PBEsol+DMFT run on CaCoAuSiGe (P-4m2), (2,2) superlattice finished: calculated electronic band gap = 0.0 eV